Computed values

| Formula | Space group | Functional | Density of states within about 0.2 eV of the Fermi energy [states/eV per atom] |
|---|---|---|---|
| Y2Sc2Se3S | Pm, No. 6 | mBEEF | 0.220 |